First-principles data

WFeN2 (No. 194), wavelength: 633, thickness: 10
functional: r2SCAN
b*: -4
CIE 1976 a,b chroma: 4
solar absorptivity of a planar surface: 62 %
visible light transmission (VLT) at 10 nm film thickness: 49 %
hyperbolic bandwidth: 0.48 eV
reflectance contrast between polarisations at 633 nm: 14 points